Computed values

An ordered alloy formed by replacing 1 out of every 16 Si atoms with Zn in silicon (Si) (#227) (neutral Si15Zn supercell, space group F-43m, uniaxial tension along [111], all other stress components relaxed) was studied in r²SCAN (remark: on a k-mesh that may miss the band edges), where its computed energy gap Eg at 0% elongation (top of the filled states to bottom of the empty states, vanishing if the solute adds free electrons or holes) equals 0.00 eV, its computed energy gap Eg at 1% elongation (top of the filled states to bottom of the empty states, vanishing if the solute adds free electrons or holes) equals 0.00 eV, its computed energy gap Eg at 2.5% elongation (top of the filled states to bottom of the empty states, vanishing if the solute adds free electrons or holes) equals 0.00 eV, its computed energy gap Eg at 5% elongation (top of the filled states to bottom of the empty states, vanishing if the solute adds free electrons or holes) equals 0.00 eV, its computed energy gap Eg at 7.5% elongation (top of the filled states to bottom of the empty states, vanishing if the solute adds free electrons or holes) equals 0.00 eV and its computed energy gap Eg at 10% elongation (top of the filled states to bottom of the empty states, vanishing if the solute adds free electrons or holes) equals 0.00 eV.

Brittle cleavage along a (10-10) sheet of P solutes occupying N lattice sites in aluminum nitride (AlN) (#186) (WZ phase, P coverage of the plane 1.62 nm⁻² = 1 per 4 primitive surface cells, cell charge q = 0, interlayer distance at the cut 1.79 Å, both surfaces Al–N terminated) was studied in r²SCAN (remark: on a k-mesh that may miss the band edges), where its computed bandgap at a rigid opening displacement of 0.25 Å equals 3.79 eV, its computed bandgap at a rigid opening displacement of 0.45 Å equals 3.40 eV, its computed bandgap at a rigid opening displacement of 0.65 Å equals 3.00 eV, its computed bandgap at a rigid opening displacement of 0.9 Å equals 2.50 eV, its computed bandgap at a rigid opening displacement of 1.4 Å equals 1.74 eV and its computed bandgap at a rigid opening displacement of 2.2 Å equals 1.16 eV.

Within HSE06 on r²SCAN geometries, an ordered alloy with Sn on 1 of 2 Ge sites in Ge (Fd-3m) (neutral GeSn cell of symmetry F-43m, in tension along [111], other stresses relaxed) (remark: on a coarse k-mesh that may miss the band edges) is found to have a bandgap between the highest occupied and lowest unoccupied states at the maximum of the r2SCAN stress–strain curve (zero if the guest species contributes free carriers) of 0.00 eV.

Within r²SCAN, the diamond-structure C asymmetric tilt GB (Σ = 3, GB planes (22-1) and (001), tilt axis [1-10]) (remark: from thin grains and few k-points, so it can be tenths of an eV off; the two grains' band edges are offset, which narrows the gap; a lower structure may exist) is found to have a computed energy gap of 1.79 eV.

the Σ3 (110)/(114)[1-10] asymmetric tilt grain boundary in rock-salt MgO was studied in HSE06 (remark: from thin grains and few k-points, so it can be tenths of an eV off; the two grains' band edges are offset, which narrows the gap), where its computed energy gap equals 4.36 eV, its highest occupied level minus bulk valence band maximum equals 0.60 eV and its lowest empty level relative to the bottom of the bulk conduction band equals -1.27 eV.